rhombohedral NdCuO2 (R-3m, No. 166) by r2SCAN meta-GGA -> E_f -2.5 eV per atom
K2PbO2 (P-1) by r2SCAN meta-GGA -> E_f -1.4 eV per atom
monoclinic TiCr3B4 (Cm, No. 8) by r2SCAN meta-GGA -> E_f -0.6 eV per atom
trigonal ZnScON (P3m1, No. 156), no spin by HSE06+D3 -> E_f -1.7 eV per atom
monoclinic Y2O2(SeO3) (P2_1/m, No. 11) by r²SCAN+rVV10 -> E_f -2.8 eV per atom
monoclinic Cs3ScCl6 (P2_1/c, No. 14), no spin by r²SCAN+rVV10 -> E_f -2.5 eV per atom
TlAl3P2S2 (P3m1) by rev-vdW-DF2 -> E_f -0.7 eV per atom
tetragonal TlAl3P2Se2 (I-4m2, No. 119) by rev-vdW-DF2 -> E_f -0.7 eV per atom
rhombohedral LiMgH3 (R-3, No. 148) by r2SCAN meta-GGA -> E_f -0.3 eV per atom
rhombohedral Cs2Pt3Tl5 (R-3m, No. 166), no spin by r2SCAN meta-GGA -> E_f -0.2 eV per atom
Pr2YPt2 (R-3) by r2SCAN meta-GGA -> E_f -1.1 eV per atom
Sr4PCl5 (Immm) by r²SCAN+rVV10 -> E_f -2.5 eV per atom
orthorhombic Lu2Ru2Al (Immm, No. 71) by r2SCAN meta-GGA -> E_f -0.6 eV per atom
orthorhombic ScGaN2 (Pmc2_1, No. 26) by HSE06 hybrid DFT -> E_f -1.1 eV per atom
triclinic NaBaNiF7 (P-1, No. 2), no spin by r²SCAN+U -> E_f -2.7 eV per atom
orthorhombic BaAc2Pd2Pt (Cmcm, No. 63) by r²SCAN+rVV10 -> E_f -0.9 eV per atom
hexagonal CaAcNi4 (P6_3mc, No. 186) by r2SCAN meta-GGA -> E_f -0.1 eV per atom
Mg3SbAs (P3m1) by r2SCAN meta-GGA -> E_f -0.6 eV per atom
D019 YMg3 by r2SCAN meta-GGA -> E_f -0.1 eV per atom
hexagonal CaRu3B2 (P6/mmm, No. 191) by r2SCAN meta-GGA -> E_f -0.3 eV per atom
hexagonal PrPtP (P6_3/mmc, No. 194) by r2SCAN meta-GGA -> E_f -1.5 eV per atom
monoclinic Rh2GeSb (P2_1/c, No. 14) by r2SCAN meta-GGA -> E_f -0.6 eV per atom
hexagonal La2SmAl6 (P6/mmm, No. 191) by r2SCAN meta-GGA -> E_f -0.5 eV per atom
rhombohedral TlYO3 (R-3, No. 148) by r2SCAN meta-GGA -> E_f -2.3 eV per atom